DFT results

amorphous indium gallium zinc oxide with an atomic ratio of In:Ga:Zn = 4:1:1, O atom (neighbours Zn at 2.00 Å (which has 4 O), In at 2.14 Å (5 O), In at 2.15 Å (5 O), In at 2.36 Å (6 O)), quenched, defect-free, sample ID 6, 1 eV broadening applied, energy calibrant: measured ZnO peak by r2SCAN with a full core hole (remark: such values missed their lab check; a learned potential made the glass) -> photon energy at which the O K-edge absorption cross section first reaches 0.25 Mb 531.81 eV, spectral centroid E<sub>c</sub> of the oxygen K-edge absorption in the range 528 to 548 eV 537.93 eV, oxygen K-edge absorption peak energy (1st of 2 peaks) 534.1 eV, O K-edge absorption peak energy (2nd of 2 peaks) 537.9 eV
the gas-phase ligand exchange Ga(CH3)3 + BBr3 → Ga(CH3)2Br + BBr2CH3 by transition-state theory with Eckart tunneling on PW6B95-D3(BJ)//ωB97X-D3(BJ) (remark: not checked against measurements) -> log₁₀[k<sub>∞</sub>(100 °C)/(cm³ molec⁻¹ s⁻¹)] -18.1, log₁₀[k<sub>∞</sub>(200 °C)/(cm³ molec⁻¹ s⁻¹)] -17.4, log₁₀[k<sub>∞</sub>(300 °C)/(cm³ molec⁻¹ s⁻¹)] -16.9, log₁₀[k<sub>∞</sub>(400 °C)/(cm³ molec⁻¹ s⁻¹)] -16.5